1. In3Sb3SeS5Te3, atomically thin sheet: PBE+D3 (remark: doubtful: it includes the strain energy of another functional's geometry) energy of mixing from InSbSe2Te and InSbS2Te as such sheets 4.445 meV/atom